* V2RuRh in Amm2: DFT-r2SCAN magnon energy bandwidth 174 meV, spin-wave exchange stiffness D 972 meV Å², Aex 1.4 pJ/m
* RbOsCl2F6 in Pmmn, 189Os Mössbauer spectrum: r2SCAN+rVV10 signed quadrupole coupling constant (QCC) of Os -1.08 mm/s, electric field gradient Vzz at Os -1.52 ×10²¹ V/m², osmium electric field gradient (EFG) asymmetry parameter 0.94
* Ag2O3 (disilver trioxide) in Fdd2, hole transport: HSE06 + spin-orbit coupling (PF/τ)_max (300 K) 10 ×10¹⁰ W/(m K² s), (PF/τ)_max (600 K) 21 ×10¹⁰ W/(m K² s), (PF/τ)_max (900 K) 23 ×10¹⁰ W/(m K² s)
* BaAu2GeS4 in I222, 197Au Mössbauer spectrum: r2SCAN+rVV10 QS(Au) -4.82 mm/s, electric field gradient Vzz at Au -45.4 ×10²¹ V/m², gold electric field gradient (EFG) asymmetry parameter 0.02
* Cr2CoPd9 in P4/mmm: r2SCAN + spin-orbit coupling μ_orb of Cr (spins ∥ c) 0.017 μ_B, μ_orb of Co (spins ∥ c) 0.099 μ_B, Cr orbital magnetic moment (spin quantization axis along a) 0.018 μ_B, Co orbital magnetic moment (spin quantization axis along a) 0.098 μ_B
* RhNiCo2 in I4/mmm: r2SCAN + spin-orbit coupling μ_orb of Ni (spins ∥ c) 0.042 μ_B, μ_orb of Rh (spins ∥ c) 0.051 μ_B, Rh orbital magnetic moment (spin quantization axis along a) 0.061 μ_B
* LaCo2SbN in Cmcm: r2SCAN + spin-orbit coupling MAE/V 0.17 MJ/m³, magnetic anisotropy energy (MAE) 0.043 meV per magnetic atom
* Cr2O5 (dichromium pentoxide) in P212121: r2SCAN+U shifted to the HSE06 gap direct optical absorption coefficient α at λ = 589 nm 22 per μm
* Zn2PtSrGe in Imm2: DFT-r2SCAN germanium electric field gradient (EFG) asymmetry parameter 0.10
* Co3Ti2Ge in P63/mmc: r2SCAN + spin-orbit coupling μ_orb of Ti (spins ∥ c) -0.007 μ_B, μ_orb of Co (spins ∥ c) 0.029 μ_B, Ti orbital magnetic moment (spin quantization axis along a) -0.012 μ_B, Co orbital magnetic moment (spin quantization axis along a) 0.031 μ_B
* AuY6Se3S2 in C2/m: DFT-r2SCAN electric field gradient Vzz at Au -1.95 ×10²¹ V/m², gold electric field gradient (EFG) asymmetry parameter 0.14, Au quadrupolar coupling magnitude 25.8 MHz, highest Au NQR frequency 12.9 MHz
* NiYCaS3 in Cmcm: r2SCAN + spin-orbit coupling μ_orb of Y (spins ∥ c) -0.001 μ_B, Y orbital magnetic moment (spin quantization axis along a) -0.002 μ_B, Ni orbital magnetic moment (spin quantization axis along a) 0.096 μ_B
* rhombohedral perovskite barium cerate, mobile electrons: HSE06 + spin-orbit coupling (remark: The electrons are so heavy that they may hop rather than move in bands, which the calculation assumes) thermopower S with 1e+18 carriers/cm³ at 900 K -888 μV K⁻¹, thermopower S with 1e+19 carriers/cm³ at 900 K -689 μV K⁻¹, thermopower S with 1e+20 carriers/cm³ at 900 K -491 μV K⁻¹, thermopower S with 1e+21 carriers/cm³ at 900 K -293 μV K⁻¹
* Nb3TeCl7 in P-3m1, hole transport: r2SCAN + spin-orbit coupling (remark: The undoped crystal's own electrons and holes change the coefficient by 10 μV/K or more up to 10¹⁸ per cm³ at 600 K and up to 10²⁰ at 900 K, and the second set's often at heavier doping and lower temperature too. Those values, of which some even have their sign reversed, hang on the gap, and on giving electrons and holes the same relaxation time. r2SCAN usually makes a gap too narrow. HSE06 gives these bands a gap of 1.57 eV; The holes are so heavy that they may hop rather than move in bands, which the calculation assumes) thermopower S with 1e+18 carriers/cm³ at 900 K -142 μV K⁻¹, thermopower S with 1e+19 carriers/cm³ at 900 K 105 μV K⁻¹
* IrRhTaMg in I-4m2, 193Ir Mössbauer spectrum: DFT-r2SCAN QS(Ir) 0.72 mm/s, electric field gradient Vzz at Ir 4.64 ×10²¹ V/m², iridium electric field gradient (EFG) asymmetry parameter 0.00
* Y2Pt2Al3 in C2/m: DFT-r2SCAN electric field gradient Vzz at Pt 6.41 ×10²¹ V/m², platinum electric field gradient (EFG) asymmetry parameter 0.41